Within HSE06@PBE, the (10-10) surface of sodium barium phosphide (NaBaP) (P-62m) (13.6 Å thick film) is found to have a valence band maximum below the vacuum level of 2.81 eV.
Within PBE0@PBE, a (11-20)-oriented ordered Ga0.5Al0.5N surface (P3m1) (4.8 Å thick film) is found to have a valence band maximum below the vacuum level of 6.70 eV.
Within PBE+D3(BJ), a sheet of Sb2Se2Te (R3m) (3-layer stack) (remark: doubtful) is found to have a valence band maximum below the vacuum level of 5.38 eV.
Within HSE06 hybrid DFT, a (100)-oriented ordered Si0.5Ge0.5 surface (I-4m2) (H-passivated thin film, t = 7.9 Å) is found to have a valence band maximum below the vacuum level of 4.98 eV.
Within DFT-LDA, a (11-20)-oriented ordered InAs0.5Sb0.5 surface (P3m1) (4.4 Å thick film) is found to have a valence band maximum below the vacuum level of 5.29 eV.
Within PW91, the (0001) surface of α-quartz BeF2 (P3121) (12.2 Å film) is found to have a valence band maximum below the vacuum level of 9.74 eV.
Within rSCAN, the (110) surface of aluminum arsenide (AlAs) (8.1 Å thick film) is found to have a valence band maximum below the vacuum level of 5.71 eV. Experiment gives AlAs (F-43m) an ionisation energy of 6 eV.
Within r2SCAN meta-GGA, a (100)-oriented ordered Sc0.6Ga0.4N surface (C2/m) (13.5 Å thick film) is found to have a valence band maximum below the vacuum level of 4.41 eV.
Within DFT (PBE), the (11-20) surface of tin silicide (SnSi2) (P-3m1) (H-passivated thin film, t = 4.1 Å) is found to have a valence band maximum below the vacuum level of 5.10 eV.
Within DFT (PBEsol), the (100) surface of cesium silver sulfide (CsAg3S2) (C2/m) (14.6 Å thick film) is found to have a valence band maximum below the vacuum level of 4.02 eV.
a (111)-oriented α-Li2O surface (16.0 Å thick film) was studied in r2SCAN meta-GGA, where its valence band maximum below the vacuum level equals 4.14 eV.
a (100)-oriented Mg2SnSiN4 surface (I-4) (4.7 Å thick film) was studied in DFT (PBEsol), where its valence band maximum below the vacuum level equals 4.44 eV.
Within DFT (PBE), a (11-20)-oriented ZnGeN2 surface (R3m) (6.4 Å thick film) is found to have a valence band maximum below the vacuum level of 5.62 eV.
Within PBE+D3(BJ), the (110) surface of diamond-cubic Ge (Fd-3m) (8.0 Å film, hydrogen-capped) is found to have a valence band maximum below the vacuum level of 4.44 eV.
Within DFT (PBEsol), a (010)-oriented monoclinic ZrO2 surface (P21/c) (5.2 Å thick film) is found to have a valence band maximum below the vacuum level of 3.83 eV.
Within DFT-LDA, a (001)-oriented cristobalite-type GeO2 surface (P41212) (7.2 Å thick film) is found to have a valence band maximum below the vacuum level of 8.23 eV.